Relaxed structures from a DFT study of Nb substituting for Rh at the Σ3 (112)[1-10] symmetric tilt grain boundary in CsCl-type RhAl

They can include metastable forms and reference structures, such as a clean host or a free molecule. Learned potentials proposed many of the starting structures, and made any amorphous part.

A periodic cell (96 Al, 1 Nb and 95 Rh atoms, net moment 2.4 μB), relaxed in r2SCAN with the first 24 atoms held:
192
Lattice="8.4246 5.159 0 -8.4246 5.159 0 0 0 29.5467" pbc="T T T"
Rh -2.107 2.631 0
Rh 2.106 2.631 0
Al -6.319 5.204 0
Al -2.106 5.204 0
Al 2.106 5.204 0
Al 6.318 5.204 0
Rh -2.106 7.79 0
Rh 2.106 7.79 0
Al 0 1.769 1.339
Al -4.212 6.928 1.339
Al 0 6.928 1.339
Al 4.212 6.928 1.339
Rh -4.213 4.329 1.374
Rh 0 4.329 1.374
Rh 4.213 4.329 1.374
Rh 0 9.488 1.374
Al 0 1.769 28.207
Rh -4.213 4.329 28.173
Rh 0 4.329 28.173
Rh 4.213 4.329 28.173
Al -4.212 6.928 28.207
Al 0 6.928 28.207
Al 4.212 6.928 28.207
Rh 0 9.488 28.173
Al -2.105 3.461 2.478
Al 2.107 3.461 2.477
Rh -6.317 6.054 2.506
Rh -2.105 6.054 2.506
Rh 2.107 6.054 2.506
Rh 6.32 6.054 2.506
Al -2.105 8.62 2.478
Al 2.107 8.619 2.477
Al 0.002 0.018 3.723
Al -4.21 5.177 3.723
Al 0.002 5.177 3.723
Al 4.215 5.177 3.723
Rh -4.211 2.592 3.77
Rh 0.002 2.592 3.77
Rh 4.213 2.591 3.771
Rh 0.002 7.75 3.77
Al -2.103 1.728 4.937
Al 2.108 1.727 4.939
Rh -6.316 4.311 4.946
Rh -2.103 4.313 4.945
Rh 2.109 4.311 4.947
Rh 6.321 4.312 4.947
Al -2.103 6.885 4.934
Al 2.109 6.886 4.939
Rh 0.004 0.862 6.167
Al -4.209 3.449 6.167
Al 0.005 3.449 6.167
Al 4.215 3.447 6.165
Rh -4.209 6.019 6.168
Rh 0.005 6.019 6.168
Rh 4.217 6.021 6.166
Al 0.006 8.606 6.165
Rh -2.101 2.589 7.367
Rh 2.11 2.579 7.375
Al -6.313 5.158 7.375
Al -2.101 5.16 7.377
Al 2.111 5.158 7.375
Al 6.323 5.167 7.38
Rh -2.101 7.736 7.367
Rh 2.113 7.739 7.375
Al -0.002 1.716 8.589
Rh -4.206 4.298 8.588
Rh 0.007 4.298 8.589
Rh 4.213 4.296 8.576
Al -4.205 6.873 8.595
Al 0.005 6.873 8.595
Al 4.227 6.874 8.588
Rh 0.011 9.455 8.577
Al -2.099 3.431 9.815
Al 2.116 3.428 9.823
Rh -6.308 6.007 9.795
Rh -2.099 6.001 9.805
Rh 2.109 6.007 9.795
Rh 6.325 6.016 9.799
Al -2.099 8.576 9.769
Al 2.11 8.587 9.822
Rh -4.214 2.581 10.992
Rh 0.017 2.58 10.992
Al -8.355 5.167 11.003
Al -4.212 5.151 11.039
Al 0.015 5.151 11.039
Al 4.157 5.168 11.003
Rh -4.211 7.726 10.999
Rh 0.015 7.724 10.998
Al 2.115 1.697 12.291
Al -2.099 1.795 12.289
Rh -6.301 4.266 12.263
Rh -2.098 4.277 12.258
Rh 2.104 4.265 12.263
Nb 6.326 4.303 12.31
Al -2.097 6.798 12.295
Al 2.114 6.856 12.29
Rh 0.015 0.84 13.402
Al -4.209 3.39 13.442
Al 0.012 3.389 13.442
Rh -4.213 5.971 13.412
Rh 0.019 5.971 13.412
Rh 4.212 6.001 13.402
Al 4.143 3.351 13.491
Al 0.086 8.509 13.489
Rh -2.098 2.548 14.79
Rh 2.109 2.533 14.807
Al -6.306 5.122 14.783
Al -2.096 5.119 14.786
Al 2.114 5.122 14.784
Rh -2.096 7.679 14.805
Rh 2.122 7.693 14.807
Al 6.327 5.129 14.886
Al -4.204 3.4 16.124
Al 0.007 3.4 16.124
Al 4.229 3.395 16.144
Al 0 8.554 16.143
Rh 0.014 0.838 16.157
Rh -4.196 5.997 16.166
Rh 0.003 5.996 16.166
Rh 4.216 5.997 16.158
Al -2.098 1.707 17.272
Al 2.117 1.705 17.273
Rh -6.311 4.273 17.3
Rh -2.098 4.267 17.301
Rh 2.114 4.273 17.301
Rh 6.326 4.273 17.323
Al -2.098 6.86 17.282
Al 2.111 6.864 17.273
Al -4.206 5.148 18.515
Al 0.008 5.148 18.515
Al -8.415 5.153 18.517
Al 4.216 5.153 18.517
Rh -4.205 2.577 18.562
Rh 0.007 2.577 18.562
Rh -4.205 7.734 18.569
Rh 0.007 7.735 18.569
Al -2.1 3.438 19.732
Al 2.111 3.441 19.732
Rh -6.312 6.015 19.742
Rh -2.1 6.013 19.744
Rh 2.112 6.015 19.742
Rh 6.325 6.016 19.747
Al -2.1 8.597 19.744
Al 2.113 8.6 19.732
Al 0.005 1.72 20.96
Rh -4.207 4.306 20.962
Rh 0.005 4.306 20.962
Rh 4.217 4.305 20.963
Al -4.207 6.877 20.963
Al 0.005 6.877 20.963
Al 4.218 6.878 20.96
Rh 0.006 9.464 20.963
Rh -2.102 2.586 22.172
Rh 2.11 2.584 22.171
Al -6.314 5.164 22.171
Al -2.102 5.163 22.172
Al 2.11 5.164 22.171
Al 6.323 5.165 22.172
Rh -2.102 7.743 22.174
Rh 2.111 7.744 22.171
Rh 0.004 0.864 23.38
Al -4.209 3.451 23.381
Al 0.003 3.451 23.381
Al 4.215 3.451 23.381
Rh -4.209 6.023 23.381
Rh 0.004 6.023 23.381
Rh 4.216 6.023 23.38
Al 0.004 8.61 23.381
Al -2.104 1.729 24.609
Al 2.108 1.729 24.608
Rh -6.316 4.313 24.599
Rh -2.103 4.314 24.6
Rh 2.109 4.313 24.599
Rh 6.321 4.313 24.6
Al -2.104 6.888 24.61
Al 2.109 6.888 24.609
Al 0.002 0.02 25.824
Rh -4.211 2.593 25.776
Rh 0.001 2.593 25.776
Rh 4.214 2.593 25.776
Al -4.211 5.178 25.825
Al 0.002 5.178 25.825
Al 4.214 5.179 25.824
Rh 0.002 7.752 25.776
Rh -6.317 6.055 27.039
Rh -2.105 6.055 27.04
Rh 2.107 6.055 27.04
Rh 6.319 6.055 27.04
Al -2.106 3.461 27.07
Al 2.107 3.462 27.069
Al -2.105 8.621 27.069
Al 2.107 8.62 27.069

A slab (96 Al, 1 Nb and 95 Rh atoms), relaxed in r2SCAN with the first 24 atoms held:
192
Lattice="8.4246 5.159 0 -8.4246 5.159 0 0 0 41.01" pbc="T T F"
Rh -4.213 4.344 18.525
Rh 0 4.344 18.525
Rh 4.213 4.344 18.525
Rh 0 9.503 18.525
Al 0 1.785 18.557
Al -4.212 6.944 18.557
Al 0 6.944 18.557
Al 4.212 6.944 18.557
Rh -2.107 2.648 19.896
Rh 2.106 2.648 19.896
Al -6.319 5.22 19.896
Al -2.106 5.22 19.896
Al 2.106 5.22 19.896
Al 6.318 5.22 19.896
Rh -2.106 7.807 19.896
Rh 2.106 7.807 19.896
Al 0 1.784 21.236
Al -4.212 6.943 21.236
Al 0 6.943 21.236
Al 4.212 6.943 21.236
Rh -4.213 4.344 21.27
Rh 0 4.344 21.27
Rh 4.213 4.344 21.27
Rh 0 9.503 21.27
Al -4.217 3.42 6.513
Al -0.004 3.42 6.513
Al 4.208 3.42 6.513
Al -0.004 8.579 6.513
Rh -0.005 0.83 6.588
Rh -4.217 5.989 6.587
Rh -0.004 5.989 6.588
Rh 4.208 5.989 6.588
Al -2.111 1.672 7.526
Al 2.101 1.672 7.526
Al -2.111 6.831 7.526
Al 2.101 6.831 7.526
Rh -6.323 4.228 7.651
Rh -2.111 4.228 7.651
Rh 2.102 4.228 7.651
Rh 6.314 4.228 7.651
Rh -0.006 2.566 8.915
Al -4.218 5.151 8.858
Al -0.006 5.151 8.858
Al 4.206 5.151 8.858
Rh -4.219 7.725 8.915
Rh -0.006 7.725 8.915
Rh 4.206 7.725 8.915
Al -0.006 10.31 8.858
Al -2.112 3.438 10.038
Al 2.1 3.438 10.038
Al -2.112 8.597 10.038
Al 2.1 8.597 10.038
Rh -6.324 6.021 10.101
Rh -2.112 6.021 10.101
Rh 2.1 6.021 10.101
Rh 6.312 6.021 10.101
Al -0.005 1.72 11.295
Rh -4.218 4.299 11.304
Rh -0.006 4.299 11.304
Rh 4.207 4.299 11.304
Al -4.218 6.879 11.295
Al -0.005 6.879 11.295
Al 4.207 6.879 11.295
Rh -0.006 9.458 11.304
Rh -2.111 2.598 12.522
Rh 2.101 2.598 12.522
Al -6.323 5.17 12.501
Al -2.111 5.17 12.501
Al 2.101 5.17 12.501
Al 6.314 5.17 12.501
Rh -2.111 7.757 12.522
Rh 2.101 7.757 12.522
Rh -0.004 0.872 13.721
Al -4.216 3.46 13.721
Al -0.004 3.459 13.721
Al 4.208 3.46 13.721
Rh -4.216 6.031 13.721
Rh -0.004 6.031 13.721
Rh 4.208 6.031 13.721
Al -0.004 8.618 13.721
Al -2.109 1.741 14.948
Al 2.103 1.742 14.948
Rh -6.321 4.328 14.946
Rh -2.109 4.328 14.945
Rh 2.103 4.328 14.945
Rh 6.316 4.328 14.945
Al -2.109 6.9 14.948
Al 2.103 6.9 14.948
Rh -4.214 2.605 16.123
Rh -0.002 2.605 16.123
Rh 4.21 2.606 16.123
Rh -0.002 7.764 16.123
Al -0.002 0.032 16.169
Al -4.214 5.191 16.169
Al -0.002 5.191 16.169
Al 4.21 5.191 16.169
Al -2.107 3.475 17.414
Al 2.105 3.475 17.413
Rh -6.319 6.068 17.387
Rh -2.107 6.068 17.387
Rh 2.105 6.068 17.387
Rh 6.317 6.068 17.387
Al -2.107 8.634 17.413
Al 2.105 8.634 17.413
Al -2.107 3.475 22.377
Al 2.105 3.475 22.377
Rh -6.319 6.069 22.407
Rh -2.107 6.069 22.406
Rh 2.105 6.068 22.407
Rh 6.317 6.069 22.407
Al -2.107 8.634 22.377
Al 2.106 8.634 22.377
Al -0.002 0.033 23.624
Al -4.215 5.192 23.625
Al -0.002 5.192 23.624
Al 4.21 5.192 23.625
Rh -4.214 2.606 23.674
Rh -0.002 2.607 23.671
Rh 4.21 2.608 23.671
Rh -0.002 7.766 23.671
Al -2.109 1.742 24.841
Al 2.103 1.742 24.84
Al -2.11 6.901 24.84
Al 2.103 6.901 24.842
Rh -6.321 4.325 24.851
Rh -2.109 4.325 24.851
Rh 2.103 4.326 24.851
Rh 6.315 4.326 24.852
Rh -0.004 0.878 26.07
Al -4.216 3.464 26.076
Al -0.003 3.463 26.073
Al 4.208 3.463 26.075
Rh -4.216 6.039 26.072
Rh -0.004 6.037 26.07
Rh 4.208 6.035 26.077
Al -0.004 8.622 26.073
Rh -2.11 2.595 27.282
Rh 2.102 2.595 27.28
Al -6.323 5.173 27.277
Al -2.112 5.173 27.277
Al 2.102 5.173 27.282
Al 6.312 5.173 27.282
Rh -2.112 7.755 27.28
Rh 2.1 7.753 27.282
Al -0.008 1.728 28.5
Rh -4.219 4.321 28.49
Rh -0.004 4.315 28.489
Rh 4.206 4.308 28.505
Al -4.218 6.891 28.522
Al -0.004 6.886 28.5
Al 4.206 6.892 28.508
Rh -0.008 9.474 28.489
Al -2.117 3.45 29.724
Al 2.106 3.437 29.719
Rh -6.327 6.019 29.692
Rh -2.111 6.018 29.691
Rh 2.102 6.018 29.704
Rh 6.308 6.018 29.703
Al -2.119 8.597 29.719
Al 2.103 8.609 29.724
Rh -4.22 2.602 30.898
Rh -0.019 2.579 30.895
Rh 0.004 7.737 30.895
Al -0.013 5.148 30.967
Al -4.22 5.175 31.001
Al 4.205 5.152 30.964
Rh -4.219 7.72 30.96
Al -0.003 10.308 30.967
Al -2.122 1.721 32.135
Al 2.067 1.698 32.104
Rh -6.307 4.309 32.129
Rh -2.136 4.309 32.129
Rh 2.082 4.274 32.108
Rh 6.326 4.273 32.108
Al -2.082 6.857 32.102
Al 2.106 6.88 32.135
Rh 4.204 5.969 33.322
Rh -0.047 0.786 33.356
Al -0.005 3.356 33.419
Rh 0.032 5.945 33.356
Al -0.011 8.516 33.422
Al -4.22 3.319 33.451
Al 4.202 3.554 33.535
Nb -4.218 6.049 33.772
Rh 2.122 2.397 34.401
Rh -2.105 2.535 34.433
Rh -2.14 7.555 34.398
Rh 2.089 7.696 34.432
Al 2.13 5.136 34.503
Al 6.28 5.134 34.503
Al -6.622 5.008 34.679
Al -1.816 5.006 34.68

A slab (96 Al, 1 Nb and 95 Rh atoms), relaxed in r2SCAN with the first 24 atoms held:
192
Lattice="8.4246 5.159 0 -8.4246 5.159 0 0 0 41.01" pbc="T T F"
Rh -4.213 4.344 18.525
Rh 0 4.344 18.525
Rh 4.213 4.344 18.525
Rh 0 9.503 18.525
Al 0 1.785 18.557
Al -4.212 6.944 18.557
Al 0 6.944 18.557
Al 4.212 6.944 18.557
Rh -2.107 2.648 19.896
Rh 2.106 2.648 19.896
Al -6.319 5.22 19.896
Al -2.106 5.22 19.896
Al 2.106 5.22 19.896
Al 6.318 5.22 19.896
Rh -2.106 7.807 19.896
Rh 2.106 7.807 19.896
Al 0 1.784 21.236
Al -4.212 6.943 21.236
Al 0 6.943 21.236
Al 4.212 6.943 21.236
Rh -4.213 4.344 21.27
Rh 0 4.344 21.27
Rh 4.213 4.344 21.27
Rh 0 9.503 21.27
Nb -2.115 7.214 5.355
Al 4.125 3.48 6.429
Al 0.07 8.639 6.427
Al -4.24 3.459 6.498
Al 0.008 3.459 6.498
Rh -4.034 6.032 6.52
Rh -0.194 6.034 6.522
Rh 0.003 0.875 6.564
Rh 4.191 6.035 6.562
Al 2.056 6.845 7.45
Al -2.115 1.654 7.508
Al 2.139 1.685 7.45
Rh 6.309 4.165 7.567
Rh -2.114 4.21 7.666
Rh -6.302 4.272 7.655
Rh 2.071 4.273 7.654
Al -2.115 6.792 7.894
Al 4.213 5.152 8.823
Al 8.407 5.151 8.823
Rh -0.008 2.569 8.898
Rh 4.172 2.568 8.904
Al -4.221 5.143 8.87
Al -0.008 5.143 8.871
Rh 0.024 7.726 8.907
Rh 4.205 7.729 8.898
Al -2.114 3.427 10.041
Al 2.088 3.449 10.038
Al -2.113 8.617 10.03
Al 2.109 8.607 10.038
Rh -6.331 6.031 10.087
Rh 2.104 6.03 10.088
Rh 6.312 6.013 10.06
Rh -2.113 6.013 10.186
Al -0.005 1.721 11.283
Rh -4.218 4.299 11.31
Rh -0.008 4.299 11.31
Rh 4.207 4.307 11.292
Al -4.234 6.891 11.299
Al 0.009 6.891 11.3
Al 4.205 6.88 11.283
Rh -0.007 9.467 11.293
Rh -2.112 2.588 12.512
Rh 2.1 2.603 12.519
Al -6.326 5.177 12.492
Al -2.112 5.16 12.546
Al 2.103 5.177 12.492
Al 6.313 5.171 12.493
Rh -2.112 7.764 12.529
Rh 2.102 7.762 12.519
Rh -0.005 0.876 13.718
Al -4.218 3.459 13.723
Al -0.003 3.459 13.723
Al 4.208 3.465 13.718
Rh -4.219 6.034 13.723
Rh -0.001 6.034 13.724
Rh 4.208 6.034 13.718
Al -0.004 8.624 13.718
Al -2.109 1.74 14.948
Al 2.102 1.744 14.948
Rh -6.322 4.331 14.942
Rh 2.104 4.33 14.943
Rh 6.315 4.332 14.945
Al 2.104 6.903 14.948
Rh -2.109 4.324 14.951
Al -2.109 6.904 14.951
Rh -4.214 2.606 16.123
Rh -0.002 2.606 16.123
Rh 4.209 2.607 16.122
Rh -0.002 7.767 16.122
Al -0.002 0.033 16.168
Al -4.217 5.193 16.17
Al 0 5.193 16.17
Al 4.21 5.192 16.168
Al -2.107 3.475 17.418
Al 2.106 3.477 17.412
Rh -6.32 6.069 17.387
Rh -2.107 6.069 17.388
Rh 2.105 6.069 17.387
Rh 6.317 6.069 17.387
Al -2.107 8.635 17.413
Al 2.105 8.636 17.412
Al -2.107 3.475 22.377
Al 2.105 3.474 22.377
Rh -6.32 6.068 22.407
Rh -2.107 6.068 22.406
Rh 2.105 6.068 22.407
Rh 6.317 6.068 22.407
Al -2.107 8.634 22.377
Al 2.105 8.633 22.377
Al -0.003 0.032 23.625
Al -4.214 5.191 23.625
Al -0.003 5.191 23.625
Al 4.21 5.191 23.625
Rh -4.215 2.606 23.672
Rh -0.002 2.606 23.672
Rh 4.21 2.606 23.672
Rh -0.002 7.765 23.671
Al -2.109 1.74 24.839
Al 2.103 1.74 24.841
Rh -2.109 4.325 24.849
Al -2.109 6.9 24.842
Al 2.102 6.899 24.841
Rh -6.322 4.324 24.851
Rh 2.103 4.324 24.851
Rh 6.315 4.324 24.852
Rh -0.004 0.876 26.072
Al -4.217 3.462 26.073
Al -0.004 3.462 26.073
Al 4.209 3.461 26.075
Rh -4.216 6.035 26.072
Rh -0.005 6.035 26.072
Rh 4.208 6.035 26.072
Al -0.005 8.62 26.075
Rh -2.111 2.594 27.274
Rh 2.103 2.592 27.28
Al -6.325 5.172 27.281
Al -2.111 5.175 27.285
Al 2.101 5.171 27.281
Al 6.313 5.173 27.281
Rh -2.112 7.754 27.283
Rh 2.099 7.751 27.279
Al -0.005 1.727 28.508
Rh -4.221 4.31 28.489
Rh -0.004 4.31 28.488
Rh 4.209 4.314 28.495
Al -4.215 6.885 28.509
Al -0.009 6.885 28.509
Al 4.205 6.886 28.508
Rh -0.009 9.473 28.495
Al -2.113 3.436 29.703
Al 2.106 3.433 29.712
Rh -6.323 6.016 29.701
Rh -2.113 6.018 29.703
Rh 2.096 6.017 29.7
Rh 6.311 6.016 29.702
Al -2.113 8.598 29.728
Al 2.092 8.591 29.712
Rh -0.006 2.573 30.91
Rh -4.205 7.731 30.91
Rh -0.023 7.732 30.911
Rh 4.203 7.732 30.909
Al -4.219 5.151 30.958
Al -0.009 5.151 30.957
Al 4.213 5.151 30.973
Al 8.408 5.151 30.973
Al -2.115 1.729 32.141
Al 2.096 1.704 32.141
Rh -6.33 4.279 32.081
Rh -2.114 4.289 32.07
Rh 2.101 4.279 32.081
Al 2.1 6.863 32.141
Rh 6.31 4.248 32.16
Al -2.114 6.89 32.245
Rh -4.199 5.953 33.331
Rh -0.029 5.954 33.33
Rh -0.009 0.763 33.363
Al 4.22 3.358 33.45
Rh 4.205 5.922 33.364
Al -4.237 3.383 33.476
Al 0.01 3.384 33.477
Al -0.024 8.518 33.451
Rh 2.12 2.543 34.404
Rh -2.114 2.631 34.419
Al -2.114 5.173 34.419
Al 6.31 5.338 34.447
Rh 2.077 7.703 34.404
Al -6.318 5.13 34.492
Al 2.088 5.13 34.492

A slab (96 Al and 96 Rh atoms), relaxed in r2SCAN with the first 24 atoms held:
192
Lattice="8.4246 5.159 0 -8.4246 5.159 0 0 0 41.01" pbc="T T F"
Rh -4.213 4.344 18.525
Rh 0 4.344 18.525
Rh 4.213 4.344 18.525
Rh 0 9.503 18.525
Al 0 1.785 18.557
Al -4.212 6.944 18.557
Al 0 6.944 18.557
Al 4.212 6.944 18.557
Rh -2.107 2.648 19.896
Rh 2.106 2.648 19.896
Al -6.319 5.22 19.896
Al -2.106 5.22 19.896
Al 2.106 5.22 19.896
Al 6.318 5.22 19.896
Rh -2.106 7.807 19.896
Rh 2.106 7.807 19.896
Al 0 1.784 21.236
Al -4.212 6.943 21.236
Al 0 6.943 21.236
Al 4.212 6.943 21.236
Rh -4.213 4.344 21.27
Rh 0 4.344 21.27
Rh 4.213 4.344 21.27
Rh 0 9.503 21.27
Rh -2.108 7.7 5.515
Al -4.229 3.415 6.509
Al 0.007 3.415 6.509
Al 4.23 3.432 6.457
Al -0.024 8.592 6.454
Rh 0.005 0.855 6.579
Rh -4.169 5.954 6.551
Rh -0.053 5.956 6.553
Rh 4.2 6.014 6.579
Al -2.111 1.664 7.544
Al 2.131 1.654 7.511
Al 2.072 6.814 7.51
Rh -6.326 4.222 7.635
Rh 2.105 4.222 7.634
Rh -2.11 4.195 7.661
Rh 6.315 4.273 7.695
Al -2.112 6.793 7.687
Al -4.226 5.142 8.845
Al 0.003 5.141 8.847
Al 4.204 5.143 8.849
Al -0.002 10.302 8.849
Rh 0.001 2.559 8.912
Rh -4.234 7.722 8.91
Rh 0.012 7.722 8.911
Rh 4.201 7.718 8.912
Al -2.111 3.425 10.041
Al 2.098 3.436 10.035
Al -2.111 8.594 10.047
Al 2.104 8.594 10.035
Rh -6.327 6.013 10.096
Rh -2.111 6.012 10.113
Rh 2.105 6.012 10.095
Rh 6.314 6.011 10.095
Al -0.004 1.712 11.292
Rh -4.216 4.294 11.301
Rh -0.006 4.293 11.301
Rh 4.205 4.294 11.308
Al -4.221 6.875 11.291
Al 0.001 6.875 11.291
Al 4.207 6.871 11.292
Rh -0.001 9.453 11.308
Rh -2.111 2.585 12.514
Rh 2.101 2.591 12.519
Al -6.322 5.165 12.499
Al -2.11 5.16 12.511
Al 2.102 5.165 12.499
Al 6.315 5.163 12.501
Rh -2.11 7.75 12.522
Rh 2.104 7.75 12.519
Rh -0.003 0.868 13.723
Al -4.216 3.454 13.719
Al -0.002 3.453 13.719
Al 4.209 3.455 13.72
Rh -4.216 6.026 13.72
Rh -0.002 6.026 13.72
Rh 4.209 6.027 13.723
Al -0.002 8.614 13.72
Al -2.108 1.736 14.948
Al 2.104 1.738 14.947
Rh -6.32 4.324 14.944
Rh -2.108 4.32 14.942
Rh 2.103 4.324 14.944
Rh 6.316 4.323 14.945
Al -2.108 6.896 14.948
Al 2.104 6.897 14.947
Rh -4.214 2.603 16.123
Rh -0.002 2.603 16.123
Rh 4.211 2.602 16.122
Rh -0.001 7.761 16.122
Al -0.001 0.029 16.169
Al -4.214 5.188 16.168
Al -0.001 5.188 16.168
Al 4.21 5.188 16.169
Al -2.107 3.473 17.414
Al 2.106 3.474 17.413
Rh -6.319 6.067 17.387
Rh -2.107 6.065 17.385
Rh 2.105 6.067 17.387
Rh 6.318 6.066 17.387
Al -2.107 8.633 17.413
Al 2.105 8.633 17.413
Al -2.107 3.476 22.377
Al 2.106 3.475 22.377
Rh -6.32 6.068 22.407
Rh -2.107 6.069 22.406
Rh 2.105 6.068 22.407
Rh 6.317 6.069 22.407
Al -2.107 8.634 22.378
Al 2.105 8.634 22.377
Al -0.002 0.033 23.625
Al -4.214 5.192 23.625
Al -0.002 5.192 23.625
Al 4.21 5.192 23.625
Rh -4.215 2.607 23.672
Rh -0.001 2.607 23.672
Rh 4.21 2.607 23.672
Rh -0.002 7.766 23.672
Al -2.109 1.742 24.839
Al 2.104 1.741 24.841
Rh -2.109 4.327 24.85
Al -2.109 6.901 24.843
Al 2.102 6.9 24.841
Rh -6.322 4.325 24.851
Rh 2.104 4.325 24.851
Rh 6.315 4.325 24.852
Rh -0.004 0.877 26.073
Al -4.216 3.463 26.073
Al -0.004 3.463 26.073
Al 4.209 3.463 26.076
Rh -4.215 6.036 26.073
Rh -0.005 6.037 26.072
Rh 4.208 6.037 26.073
Al -0.005 8.622 26.075
Rh -2.111 2.596 27.275
Rh 2.103 2.594 27.28
Al -6.324 5.173 27.281
Al -2.111 5.176 27.285
Al 2.102 5.173 27.281
Al 6.313 5.175 27.281
Rh -2.111 7.755 27.284
Rh 2.099 7.753 27.28
Al -0.005 1.729 28.508
Rh -4.22 4.312 28.489
Rh -0.004 4.312 28.489
Rh 4.209 4.316 28.496
Al -4.215 6.887 28.509
Al -0.009 6.887 28.509
Al 4.206 6.888 28.508
Rh -0.009 9.475 28.496
Al -2.112 3.438 29.703
Al 2.107 3.435 29.712
Rh -6.323 6.018 29.701
Rh -2.113 6.02 29.703
Rh 2.097 6.019 29.701
Rh 6.312 6.018 29.703
Al -2.113 8.6 29.729
Al 2.093 8.593 29.712
Rh -0.006 2.575 30.911
Rh -4.205 7.733 30.911
Rh -0.022 7.734 30.912
Rh 4.204 7.734 30.909
Al -4.218 5.153 30.958
Al -0.008 5.153 30.957
Al 4.213 5.153 30.973
Al 8.409 5.153 30.973
Al -2.114 1.731 32.141
Al 2.096 1.706 32.141
Rh -6.329 4.281 32.081
Rh -2.114 4.291 32.07
Rh 2.101 4.281 32.081
Al 2.101 6.865 32.141
Rh 6.31 4.25 32.16
Al -2.114 6.892 32.245
Rh -4.199 5.955 33.332
Rh -0.028 5.956 33.331
Rh -0.009 0.765 33.364
Al 4.221 3.36 33.45
Rh 4.205 5.924 33.365
Al -4.236 3.385 33.476
Al 0.011 3.386 33.477
Al -0.024 8.519 33.451
Rh 2.121 2.545 34.404
Rh -2.113 2.633 34.419
Al -2.113 5.176 34.419
Al 6.311 5.34 34.447
Rh 2.078 7.705 34.404
Al -6.318 5.132 34.493
Al 2.089 5.132 34.492
